{"compound": "CaMg3H8", "space_group": "Immm", "system": "neutral magnesium vacancy (site 1 of 2), 24-atom supercell", "method": "DFT (r2SCAN)", "mean outward NN displacement Δr around the defect [Å]": 0.397, "largest displacement of a host atom [Å]": 0.880}
{"compound": "HfZr3O8", "space_group": "P-4m2", "system": "neutral hafnium vacancy, 48-atom supercell", "method": "DFT-PBE", "mean outward NN displacement Δr around the defect [Å]": 0.117, "largest displacement of a host atom [Å]": 0.200}
{"compound": "Cu2Co2AsSb", "space_group": "P4mm", "system": "neutral copper vacancy (next to 4 As, 4 Co and 1 Sb), 24-atom supercell", "method": "DFT-PBE", "mean outward NN displacement Δr around the defect [Å]": -0.019, "largest displacement of a host atom [Å]": 0.041}
{"compound": "In2AlN3", "space_group": "P3m1", "system": "neutral indium vacancy (site 1 of 2), 24-atom supercell", "method": "DFT (r2SCAN)", "mean outward NN displacement Δr around the defect [Å]": 0.163, "largest displacement of a host atom [Å]": 0.299}
{"compound": "Sn3Si5", "space_group": "Cmm2", "system": "neutral tin vacancy (next to 3 Si and 1 Sn), 32-atom supercell", "method": "DFT (r2SCAN)", "mean outward NN displacement Δr around the defect [Å]": -0.369, "largest displacement of a host atom [Å]": 0.716}
{"compound": "Ni3Zn2Al", "space_group": "P4/mmm", "system": "neutral nickel vacancy (14-fold site), 24-atom supercell", "method": "DFT-PBE", "mean outward NN displacement Δr around the defect [Å]": -0.028, "largest displacement of a host atom [Å]": 0.061}
{"compound": "Ti3MoSi8", "space_group": "Imm2", "system": "neutral silicon vacancy (next to 2 Mo, 4 Si and 2 Ti), 36-atom supercell", "method": "DFT-PBE", "mean outward NN displacement Δr around the defect [Å]": -0.021, "largest displacement of a host atom [Å]": 0.167}
{"compound": "BiSbSe2Te", "space_group": "R3m", "system": "neutral tellurium antisite on the bismuth site, 35-atom supercell", "method": "r2SCAN+D3(BJ)", "mean outward NN displacement Δr around the defect [Å]": -0.074, "largest displacement of a host atom [Å]": 0.125}
{"compound": "CoNiSi4", "space_group": "Imma", "system": "neutral Si vacancy (next to 1 Co and 3 Ni), 24-atom cell", "method": "DFT-PBE", "mean outward NN displacement Δr around the defect [Å]": 0.023, "largest displacement of a host atom [Å]": 0.069}
{"compound": "Zr3NbC4", "space_group": "R-3m", "system": "neutral carbon vacancy (next to 6 Zr), 32-atom supercell", "method": "DFT-PBE", "mean outward NN displacement Δr around the defect [Å]": 0.076, "largest displacement of a host atom [Å]": 0.084}
{"compound": "SiGe3O8", "space_group": "Immm", "system": "neutral Ge vacancy (site 1 of 2), 36-atom cell", "method": "DFT-PBE", "mean outward NN displacement Δr around the defect [Å]": 0.079, "largest displacement of a host atom [Å]": 0.141}
{"compound": "MgPb3Se4", "space_group": "R-3m", "system": "neutral Pb vacancy (site 2 of 2), 32-atom cell", "method": "DFT (r2SCAN)", "mean outward NN displacement Δr around the defect [Å]": 0.038, "largest displacement of a host atom [Å]": 0.112}
{"compound": "LuGa3", "space_group": "Pm-3m", "system": "neutral gallium vacancy, 32-atom supercell", "method": "DFT (r2SCAN)", "mean outward NN displacement Δr around the defect [Å]": -0.039, "largest displacement of a host atom [Å]": 0.069}
{"compound": "RhAl3", "space_group": "Pm-3m", "system": "neutral aluminum vacancy, 32-atom supercell", "method": "DFT-PBEsol", "mean outward NN displacement Δr around the defect [Å]": -0.053, "largest displacement of a host atom [Å]": 0.157}
{"compound": "In7PAs6", "space_group": "R3", "system": "neutral arsenic vacancy (site 2 of 2), 28-atom supercell", "method": "DFT (r2SCAN)", "mean outward NN displacement Δr around the defect [Å]": -0.215, "largest displacement of a host atom [Å]": 0.715}
{"compound": "BaTlSiH", "space_group": "P3m1", "system": "neutral Ba vacancy, 36-atom cell", "method": "DFT-PBEsol", "mean outward NN displacement Δr around the defect [Å]": 0.026, "largest displacement of a host atom [Å]": 0.210}